| Formula | Symmetry | Case | Method | Remark | Average DOS within approximately ±0.2 eV of the Fermi level [states/eV per atom] |
|---|---|---|---|---|---|
| Pd₂AgSn₂(112̄0) | P3m1 | 8.9 Å film | DFT (PBE) | doubtful | 0.361 |